Crystal  System  Method  Remark  Result
NH3* → NH2* + H* on Ru(0001) precovered with 2.0 CH2CHCHCH2/nm²  simulation cell of 1.02 nm² in the surface plane  rev-vdW-DF2  this method missed its lab check on clean surfaces' barriers  transition-state energy relative to the adsorbed reactant 1.06 eV; E_a of the reverse step, with the products adsorbed apart as the reference 1.44 eV; TS energy shift, covered minus clean surface, gas-referenced 0.26 eV
scission of surface-bound Si(CH3)3(OH) into surface-bound Si(CH3)3 and OH on Mo(110)  -  RPBE//rev-vdW-DF2  -  transition-state energy relative to the adsorbed reactant 1.01 eV; TS energy vs. gas-phase reactant 0.88 eV